Simulation summary

r²SCAN+D3(BJ) run on Mo2S3Se [Pm] finished: lattice parameter a = 5.544 angstrom, lattice parameter b = 3.204 angstrom, c-axis lattice parameter = 6.524 angstrom, volumetric mass density = 5.482 g cm⁻³, mean nearest-neighbor separation = 2.419 angstrom, conventional unit-cell parameter β = 106.4 °
vdW-DF-cx run on Hf2TiSnS8 [Cm], 2D sheet, number of layers: 2 (remark: doubtful) finished: E_vac − E_VBM = 6.4 eV
PET-OMat-S (machine-learned potential) run on AuCuSn2 (11-20) [P-3m1], t_film = 4.2 Å finished: E_surf = 0.6 J m-2
PBE run on Al5P3As2 [R3m], (11-20) surface, 7.9 Å film (remark: doubtful: it includes the strain energy of another functional's geometry) finished: E_surf = 0.8 J m-2
r²SCAN run on CoPtNi [P3m1], (11-20) surface, 6.6 Å film finished: total magnetic moment per atom = 1.1 μB per atom
HSE06 run on YScAlN3 [P3m1], neutral N vacancy (next to 3 Sc and 3 Y), supercell of 24 atoms finished: calculated energy gap between occupied and unoccupied states = 0.000 eV
PBEsol run on ScInAl2N4 [P2/m], neutral Sc vacancy, supercell of 32 atoms finished: max. atomic spin moment m_s = 0.098 μ_B
PBE run on InAl4Sb5 [Imm2] (remark: without LO-TO splitting) finished: top zone-centre optical mode = 307 cm^-1
PET-MAD-S 1.6 (machine-learned potential) run on Ti2P [P31m], S substituting for P (site 2 of 2), 1 in 9 finished: energy of substitution = 0.1 eV
WC run on InGaAl4As6 [P2], neutral As vacancy (next to 2 Al, 1 Ga and 1 In), supercell of 24 atoms finished: calculated maximum bandgap in the neighbourhood of the Fermi energy = 0.322 eV, calculated energy gap between occupied and unoccupied states = 0.000 eV
PET-MAD-S 1.6 (machine-learned potential) run on IrMoO5 (010) [Amm2], t_film = 9.8 Å finished: E_surf = 0.9 J m-2
LDA run on NbWAl10 [P312], neutral Al vacancy (site 3 of 5), 36-atom supercell, elemental reference states (remark: doubtful: it includes the strain energy of another functional's geometry) finished: formation energy E_f = 2.3 eV
LDA run on PdAuSn6Bi2 [P2] (remark: doubtful: it includes the strain energy of another functional's geometry) finished: ΔH_f = -0.1 eV/atom
revPBE+D3(BJ) run on Ca2SrPBi, film with its surfaces parallel to the (110) planes, slab thickness of about 9 Å, indexed in the ordered cell, Bi atoms nearest the surface replaced with As finished: E_vac − E_VBM = 3.3 eV
GFN1-xTB (tight binding) run on Ge5C3 [P-43m] finished: Voigt–Reuss–Hill shear modulus = 68.98 GPa, aggregate Young's modulus Y (VRH) = 173.8 GPa, Γ-point frequency of the computational cell's topmost phonon branch = 513.4 cm^-1, mixing enthalpy (reference states: C and Ge, both in space group Fd-3m) = 1015 meV atom⁻¹, ν (Hill average) = 0.260, Vickers hardness predicted by an empirical model = 10.42 GPa
PBEsol run on CaGa [Cmcm], Sn substituting for Ga, 12.5% Sn finished: lattice parameter a = 4.165 angstrom, lattice parameter b = 11.36 angstrom, c-axis lattice parameter = 4.340 angstrom, average distance from the impurity site to the 2 nearest atoms = 2.775 angstrom, relative variation of the volume per atom = 3.540 %
vdW-DF run on InGaS2 [R3m], 2D sheet, 1 ML finished: cleaving energy = 0.2 J m-2
PBEsol run on CdSnP2 (11-20) [P3m1], t_film = 8.3 Å finished: mean nearest-neighbor separation = 2.473 angstrom, film thickness t from the outermost nuclear positions = 7.110 angstrom, min. internuclear distance = 2.396 angstrom
LDA run on beta-Si3N4 (0001), t_film = 4.4 Å (remark: doubtful: it includes the strain energy of another functional's geometry) finished: E_surf = 3.4 J m-2; vs measured: Si3N4 (phase not stated): mean surface energy 1.8 J/m² (clean powder surface)
r²SCAN+D3(BJ)-ATM run on TiGeSi2O8 [C2] (remark: doubtful: it includes the strain energy of another functional's geometry) finished: GeSiO4–TiSiO4 mixing energy (C2221 endmembers as reference) = 5.750 meV atom⁻¹
LDA run on B33 ZrNi [Cmcm], (010) surface, 15.0 Å film finished: vacuum work function = 3.9 eV
HSE06@PBE run on HfSSe [P2/m], 2D sheet, 1 ML finished: E_vac − E_CBM = 4.8 eV
PBE run on TaSi2 [I4/mmm], (110) surface, 9.3 Å film finished: vacuum work function = 4.1 eV; vs measured: TaSi2 (P6222): work function 4.71 eV (298 K)
PBE+D3(BJ) run on In2Ga2Se3Te [P3m1], Si on the Ga site (site 2 of 2), site fraction 1/8 finished: lattice parameter a = 3.980 angstrom, c-axis lattice parameter = 16.31 angstrom, average distance from the impurity site to the 4 nearest atoms = 2.458 angstrom, relative variation of the volume per atom = 0.133 %